Formula; Space group; Method; Result
monoclinic RhPd2Pt2; C2/m; r2SCAN; "stiffness coefficient c11 325 GPa; stiffness coefficient c12 188 GPa; stiffness coefficient c13 146 GPa; stiffness coefficient c22 282 GPa; stiffness coefficient c23 194 GPa; stiffness coefficient c33 327 GPa"
tetragonal SrInAlTe4; P4/nbm; r2SCAN+rVV10; "stiffness coefficient c11 41.1 GPa; stiffness coefficient c12 18.7 GPa; stiffness coefficient c13 14.3 GPa; stiffness coefficient c33 67.8 GPa; stiffness coefficient c44 14.6 GPa; stiffness coefficient c66 17.5 GPa"
orthorhombic Ti3Rh; Immm; r2SCAN; "stiffness coefficient c44 80.2 GPa; stiffness coefficient c55 74.2 GPa; stiffness coefficient c66 65.0 GPa"
BaSb2Se4; P21/c; r2SCAN+rVV10; stiffness coefficient c46 0.2 GPa
monoclinic ScSbO4; P21/c; r2SCAN; "stiffness coefficient c11 307 GPa; stiffness coefficient c12 154 GPa; stiffness coefficient c13 128 GPa; stiffness coefficient c22 254 GPa; stiffness coefficient c23 142 GPa; stiffness coefficient c33 368 GPa"
monoclinic Y5Ir2; C2/c; r2SCAN; "stiffness coefficient c11 93.4 GPa; stiffness coefficient c12 52.7 GPa; stiffness coefficient c13 55.4 GPa; stiffness coefficient c22 102 GPa; stiffness coefficient c23 60.8 GPa; stiffness coefficient c33 109 GPa"
tetragonal Mn3Ni4Ga; I4/mmm; r2SCAN; "stiffness coefficient c11 261 GPa; stiffness coefficient c12 45.7 GPa; stiffness coefficient c13 155 GPa; stiffness coefficient c33 198 GPa; stiffness coefficient c44 126 GPa; stiffness coefficient c66 71.0 GPa"
orthorhombic ZrFe6Ga6; Immm; r2SCAN; "stiffness coefficient c44 54.9 GPa; stiffness coefficient c55 87.3 GPa; stiffness coefficient c66 63.1 GPa"
hexagonal Sc2CBi; P63/mmc; r2SCAN; "stiffness coefficient c11 192 GPa; stiffness coefficient c12 68.5 GPa; stiffness coefficient c13 46.6 GPa; stiffness coefficient c33 170 GPa; stiffness coefficient c44 42.6 GPa"
triclinic C13H11NO4; P-1; r2SCAN+rVV10; "stiffness coefficient c11 23.1 GPa; stiffness coefficient c12 10.9 GPa; stiffness coefficient c13 8.9 GPa; stiffness coefficient c22 17.4 GPa; stiffness coefficient c23 7.8 GPa; stiffness coefficient c33 26.5 GPa"
Ba6Y2Co4O15; P2/c; r2SCAN+U; "stiffness coefficient c11 165 GPa; stiffness coefficient c12 59.2 GPa; stiffness coefficient c13 68.9 GPa; stiffness coefficient c22 163 GPa; stiffness coefficient c23 55.3 GPa; stiffness coefficient c33 137 GPa"
Cs2GeBr2Cl4; I4/mmm; r2SCAN+rVV10; "stiffness coefficient c11 28.3 GPa; stiffness coefficient c12 7.3 GPa; stiffness coefficient c13 12.0 GPa; stiffness coefficient c33 20.2 GPa; stiffness coefficient c44 11.3 GPa; stiffness coefficient c66 6.8 GPa"